Computed values

Task: estimate the DFT-LDA result for V2CAs2 in R-3m.
Answer: average DOS within approximately ±0.2 eV of the Fermi level 0.694 states/eV per atom

Task: estimate the r²SCAN result for a (101)-oriented Hf3 Ir1 Mn2 surface in P4/mmm, No. 123 (t_film = 12.0 Å).
Answer: average DOS within approximately ±0.2 eV of the Fermi level 0.408 states/eV per atom, spin polarization around the Fermi energy -2.41 % and maximum spin magnetic moment on a single atom 4.136 Bohr magnetons

Q: What does r²SCAN give for the (100) surface of HfTi4C5 in I4/m (10.3 Å film)?
A: The average DOS within approximately ±0.2 eV of the Fermi level is 0.158 states/eV per atom.

Q: What does HSE03 give for a (110)-oriented slab of Ru3 Sc4 Si1 (roughly 9 angstroms thick, using the ordered phase's crystallographic axes, outermost ruthenium atoms replaced by osmium)?
A: The average DOS within approximately ±0.2 eV of the Fermi level is 0.639 states/eV per atom.

Task: estimate the r²SCAN result for a (10-11)-oriented slab of Co2 Ni2 Pd1 (roughly 9 angstroms thick, using the ordered phase's crystallographic axes, outermost palladium atoms replaced by ruthenium).
Answer: average DOS within approximately ±0.2 eV of the Fermi level 1.025 states/eV per atom, spin polarization around the Fermi energy -58.79 % and maximum spin magnetic moment on a single atom 2.032 Bohr magnetons

Task: estimate the SCAN+rVV10 result for Mo1 Sn1 Ti1 in I4/mmm, No. 139.
Answer: average DOS within approximately ±0.2 eV of the Fermi level 0.774 states/eV per atom

Task: estimate the MS-B86bl result for a (001)-oriented Al1 Pd4 surface in P2_13, No. 198 (t_film = 6.6 Å).
Answer: average DOS within approximately ±0.2 eV of the Fermi level 0.670 states/eV per atom

Q: What does vdW-DF3-opt2 give for a (10-11)-oriented Cu6 Zn1 surface in R-3, No. 148 (t_film = 8.5 Å)?
A: The average DOS within approximately ±0.2 eV of the Fermi level is 0.344 states/eV per atom.

Task: estimate the HISS result for a (100)-oriented Al5 W2 surface in P4/mbm, No. 127 (t_film = 18.2 Å).
Answer: average DOS within approximately ±0.2 eV of the Fermi level 0.322 states/eV per atom

Task: estimate the r²SCAN result for a (010)-oriented La5 Ni1 Te2 surface in Pbam, No. 55 (t_film = 12.5 Å).
Answer: average DOS within approximately ±0.2 eV of the Fermi level 1.103 states/eV per atom

Q: What does GGA-PBEsol give for a (10-10)-oriented slab of Al3 Ca3 Pt1 Sn2 (~12 Å thick, indexed on the ordered crystal's axes)?
A: The average DOS within approximately ±0.2 eV of the Fermi level is 0.494 states/eV per atom.

Q: What does HSE give for a (100)-oriented Ag5 Sn1 surface in Cmmm, No. 65 (t_film = 4.2 Å)?
A: The average DOS within approximately ±0.2 eV of the Fermi level is 0.253 states/eV per atom.